Computed values

Q: What does r²SCAN+rVV10 give for C28H34 (P-1)?
A: The C 2p orbital occupancy per atom is 3.1, the barycentre of the filled part of the C 2p band referenced to the valence band edge Ev is -4.97 eV, the H 1s orbital occupancy per atom is 0.7 and the barycentre of the filled part of the H 1s band referenced to the valence band edge Ev is -5.12 eV.